First-principles data

* gaseous NbCl4(NEtMe), name: tetrachloro(ethylmethylamido)niobium: ωB97M-V//ωB97X-D3(BJ) niobium 4d content of the orbital containing the added electron in the relaxed negative ion 73 %, chlorine 3p content of the orbital containing the added electron in the relaxed negative ion 18 %, excess-electron MO fraction outside the free atoms' occupied AO shells (optimized anion) 6 %, root-mean-square radius of the excess electron's orbital at the optimized anion geometry 1.6 Å